First-principles data

r2SCAN+rVV10 predicts that wurtzite Al0.75Sc0.25N with La on 4.17% of the cation sites (stress-free, one quasi-random Al34Sc12La2N48 cell, single domain) (remark: not checked against measurements) has an e33 of 2.05 C m⁻², an e31 of -0.68 C m⁻², an e15 of -0.38 C m⁻² and a clamped-film piezoelectric coefficient e31,f of -1.69 C m⁻².
scalar-relativistic Hartree-Fock gives an isolated pair of neutral Xe and W atoms (lowest electronic state found, relative to the separate atoms) (remark: not checked against measurements) an interatomic potential at 0.9 Å of 509.0 eV, an interatomic potential at 1 Å of 331.0 eV and an interatomic potential at 1.1 Å of 219.8 eV.
r2SCAN+rVV10 gives coherently strained Al on Mg(0001) (2 ML) a work function of 4.41 eV, a shortest distance between the first layer and substrate Mg atoms of 2.97 Å and an absolute Hirshfeld spin moment per atom of the top layer of 0.00 Bohr magnetons.
scalar-relativistic PBE0 gives an isolated Al⁰–P⁰ atom pair (pair energy minus the sum of the isolated-atom energies, lowest state found) (remark: not checked against measurements) an interatomic potential at 0.4 Å of 951.2 eV, an interatomic potential at 0.45 Å of 735.7 eV, an interatomic potential at 0.5 Å of 548.8 eV, an interatomic potential at 0.6 Å of 308.5 eV, an interatomic potential at 0.7 Å of 183.4 eV and an interatomic potential at 0.8 Å of 115.3 eV.